Calculated properties

LAK ΔSCF on r²SCAN geometries run on amorphous phase of In-Ga-Zn-O with 10:1:1 cation stoichiometry, In atom (neighbours O at 2.10, 2.12, 2.18, 2.22, 2.28 and 2.43 Å; nearest metal Zn at 3.14 Å), quenched sample no. 3, free of defects (remark: not checked against measurements; a learned potential made the glass) finished: XPS chemical shift ΔEb of the In 3d level relative to its mean in the defect-free film = 0.03 eV
r²SCAN ΔSCF on HSE06 geometries run on amorphous SiO2 on amorphous InGaZnO4 (model 2), In atom (bonded to 1 N at 2.12 Å and 5 O at 2.13 to 2.31 Å; bonded to the added N; 1.8 Å into the amorphous InGaZnO4 from the interface) at N on O's site with added H (charge 0; 0.6 Å into the amorphous InGaZnO4 from the interface) in a stack (remark: atoms' shifts narrowly missed their lab check; one small model of the interface) finished: In 3d binding energy shift with respect to the same atom without the defect = -0.10 eV
r²SCAN ΔSCF run on low-density amorphous InGaZnO4 (5.24 g/cm³), In atom (neighbours O at 2.06, 2.07, 2.11 and 2.30 Å; H at 1.79 Å; nearest metal Ga at 3.04 Å; 1.79 Å from the defect) at an O vacancy holding two H (charge +2; as one H on metal and a hydroxyl; the missing O was bonded to 2 In and 2 Zn; nearest metals In at 2.0 Å, In at 2.2 Å, Zn at 2.2 Å, Zn at 2.3 Å and Ga at 3.4 Å) (remark: not checked against measurements; a learned potential made the glass; without the cell's charged background, about 0.2 eV higher per unit of positive charge) finished: XPS chemical shift ΔEb of the In 3d level relative to its mean in the defect-free film = 0.35 eV
r²SCAN ΔSCF run on amorphous indium zinc oxide with an atomic In:Zn ratio of 1:2, metal with a share of the trapped electrons at an O vacancy (charge 0) (remark: not checked against measurements; a learned potential made the glass; some sites may ionize in a larger cell; some sites aren't minima in HSE06; some sites include a lasting rearrangement of the glass) finished: mean shift in In 3d core-electron binding energy (ΔCEBE) across the 3 sites whose first coordination shell is 5 O, measured from the In average in the defect-free film = -0.48 eV
r²SCAN ΔSCF run on amorphous phase of In-Ga-Zn-O with 4:1:1 cation stoichiometry, In atom (neighbours O at 2.10, 2.12, 2.17, 2.18, 2.18 and 2.35 Å; nearest metal In at 3.03 Å), quenched sample no. 3, free of defects (remark: not checked against measurements; a learned potential made the glass) finished: XPS chemical shift ΔEb of the In 3d level relative to its mean in the defect-free film = -0.11 eV
HSE06 ΔSCF on r²SCAN geometries run on amorphous In-Ga-Zn oxide (In:Ga:Zn = 1:1:4), In atom (neighbours O at 2.04, 2.14, 2.15, 2.18 and 2.19 Å; nearest metal Zn at 3.13 Å), defect-free, quenched sample 3 (remark: not checked against measurements; a learned potential made the glass) finished: XPS chemical shift ΔEb of the In 3d level relative to its mean in the defect-free film = -0.23 eV
PBEsol ΔSCF on HSE06 geometries run on Al2O3 on In0.5Ga0.5As(110), In atom (bonded to 4 As at 2.65 to 2.68 Å; 2.6 Å into the In0.5Ga0.5As from the interface) in a stack (remark: atoms' shifts narrowly missed their lab check; one small model of the interface; the alloy is an ordered stand-in) finished: In 3d core-level shift with respect to the mean binding energy in the In0.5Ga0.5As interior = 0.01 eV, indium 3d binding energy shift excluding final-state effects, measured from the average line inside the In0.5Ga0.5As = -0.02 eV, ΔBE(In 3d) from final-state screening (vs. In0.5Ga0.5As interior average) = 0.03 eV
HSE06 ΔSCF on r²SCAN geometries run on amorphous phase of In-Ga-Zn-O with 2:1:1 cation stoichiometry, In atom (with a share of the trapped electrons; neighbours O at 2.08, 2.17, 2.18 and 2.22 Å; nearest metal Zn at 2.65 Å; 1.86 Å from the defect) at an O vacancy (charge 0; the missing O was bonded to 3 In and 1 Zn; nearest metals Zn at 1.8 Å, In at 1.9 Å, In at 2.1 Å, In at 2.2 Å and In at 3.6 Å) (remark: not checked against measurements; a learned potential made the glass; includes a lasting rearrangement of the glass) finished: XPS chemical shift ΔEb of the In 3d level relative to its mean in the defect-free film = -0.51 eV
HSE06 ΔSCF on r²SCAN geometries run on amorphous phase of In-Ga-Zn-O with 3:2:1 cation stoichiometry, In atom (with a share of the trapped electrons; neighbours O at 2.10, 2.25, 2.33 and 2.40 Å; nearest metal In at 2.82 Å; 2.94 Å from the defect) at interstitial H (charge -1; as a hydroxyl; nearest metals In at 2.6 Å, In at 2.7 Å, In at 2.9 Å, In at 2.9 Å and Ga at 3.2 Å) (remark: not checked against measurements; a learned potential made the glass; it may ionize in a larger cell; metals trap two of the electrons, and in HSE06 such forms are almost never as stable as charge +1; without the cell's charged background, about 0.2 eV higher per unit of positive charge) finished: XPS chemical shift ΔEb of the In 3d level relative to its mean in the defect-free film = -0.25 eV
r²SCAN ΔSCF run on amorphous indium zinc oxide with an atomic In:Zn ratio of 1:1, In atom (with a share of the trapped electrons; neighbours O at 2.16, 2.21 and 2.26 Å; nearest metal Zn at 2.74 Å; 2.02 Å from the defect) at an O vacancy (charge 0; the missing O was bonded to 3 In and 1 Zn; nearest metals Zn at 1.8 Å, In at 2.0 Å, In at 2.5 Å, In at 2.7 Å and Zn at 2.8 Å) (remark: not checked against measurements; a learned potential made the glass) finished: XPS chemical shift ΔEb of the In 3d level relative to its mean in the defect-free film = -0.35 eV
r²SCAN ΔSCF run on amorphous In-Ga-Zn oxide (In:Ga:Zn = 2:1:2), In atom (neighbours O at 2.07, 2.08, 2.14, 2.17 and 2.23 Å; nearest metal In at 3.26 Å), defect-free, quenched sample 2 (remark: not checked against measurements; a learned potential made the glass) finished: XPS chemical shift ΔEb of the In 3d level relative to its mean in the defect-free film = -0.01 eV
r²SCAN ΔSCF run on amorphous phase of In-Ga-Zn-O with 4:2:3 cation stoichiometry, In atom (with a share of the trapped electrons; neighbours O at 2.18, 2.23, 2.23, 2.24 and 2.41 Å; nearest metal Zn at 2.85 Å; 4.45 Å from the defect) at interstitial H (charge -1; as a hydroxyl; nearest metals Zn at 2.6 Å, In at 2.6 Å, In at 2.7 Å, Ga at 2.8 Å and Ga at 3.1 Å) (remark: not checked against measurements; a learned potential made the glass; it may ionize in a larger cell; metals trap two of the electrons, and in HSE06 such forms are almost never as stable as charge +1; without the cell's charged background, about 0.2 eV higher per unit of positive charge) finished: XPS chemical shift ΔEb of the In 3d level relative to its mean in the defect-free film = -0.76 eV
HSE06 ΔSCF on r²SCAN geometries run on amorphous In2O3, nearest metal to an H on metal at interstitial H (charge -1) (remark: not checked against measurements; a learned potential made the glass; without the cell's charged background, about 0.2 eV higher per unit of positive charge; some sites include a lasting rearrangement of the glass; most sites probably have a lower form) finished: In 3d core-level shift (CLS) averaged over 16 In sites and referenced to the mean In binding energy in the defect-free film = -0.20 eV, minimum In 3d core-level shift (CLS) across 16 In sites, referenced to the mean In binding energy in the defect-free film = -0.54 eV, In 3d binding energy minus its mean over In atoms in the defect-free film, highest of 16 sites where the atom in question is In = 0.22 eV, average In 3d BE shift for the 4 sites with 4 O and 1 H nearest neighbors (vs. the In mean in the defect-free film) = -0.01 eV, average In 3d BE shift for the 11 sites with 5 O and 1 H nearest neighbors (vs. the In mean in the defect-free film) = -0.29 eV
HSE06 ΔSCF run on amorphous Al2O3 on an amorphous InGaZnO4 substrate, In atom (bonded to 6 O at 2.07 to 2.36 Å; 2.8 Å from the defect's centre; 0.5 Å into the amorphous Al2O3 from the interface) at an O vacancy with added N (charge +3; spin moment 2 μB; 2.2 Å into the amorphous Al2O3 from the interface) in a stack (remark: atoms' shifts narrowly missed their lab check; one small model of the interface; the mean of any spin-split line; includes a wider rearrangement of the stack; atoms move off their sites; the band offset between the layers probably has the wrong sign) finished: In 3d core-level shift with respect to the mean binding energy in the interior of a-InGaZnO4 without the defect = 1.35 eV
r²SCAN ΔSCF run on CuAu-I ordered InGaAs2 in P-4m2, vacancy of As next to a vacancy of Ga, In and Ga in alternate (001) planes (the real alloy is mostly random), charge 0, atom: In with 3 As at 2.58 to 2.59 Å, 3.1 Å from the defect (remark: such values missed their lab check, which had only other elements; one k-point can split like atoms by about 0.3 eV; less sure, as charge may have moved towards the hole) finished: In 3d core-level shift relative to the perfect crystal = 0.65 eV, final-state relaxation contribution to the In 3d BE shift from the perfect-lattice value = -0.01 eV
LAK ΔSCF on r²SCAN geometries run on amorphous indium gallium oxide with an atomic In:Ga ratio of 2:1, In atom (with a share of the trapped electrons; neighbours O at 2.14, 2.16, 2.23 and 2.24 Å; nearest metal In at 2.90 Å; 1.81 Å from the defect) at an O vacancy (charge 0; the missing O was bonded to 2 In and 1 Ga; nearest metals In at 1.5 Å, In at 1.8 Å, Ga at 1.9 Å, Ga at 3.5 Å and In at 3.6 Å) (remark: not checked against measurements; a learned potential made the glass) finished: XPS chemical shift ΔEb of the In 3d level relative to its mean in the defect-free film = -0.39 eV